{"formula": "(101) surface of α-cristobalite SiO2 with 4.9 Q³ silanols per nm²", "case": "reaction B-O-H* + Sn(NMe2)4 → B-O-Sn(NMe2)3* + HNMe2 (next cycle's ligand exchange; following O-H* + BCl3 → O-BCl2* + HCl and then O-BCl2* + H2O → O-BCl(OH)* + HCl and then O-BCl(OH)* + H2O → O-B(OH)2* + HCl; the grafted B is bonded to one O of the surface), cell area 1.63 nm²", "xc": "RPBE//r2SCAN+rVV10", "remark": "not checked against measurements", "adsorption energy before reaction (negative if bound) [eV]": 0.07, "reaction energy (from the separated reactants to the separated products) [eV]": -0.10, "reaction energy (from the separated reactants to the separated products, at the best site found) [eV]": -0.55, "reaction energy (from the separated reactants to the adsorbed products, before desorption) [eV]": -0.48, "desorption energy of the gaseous product [eV]": 0.38}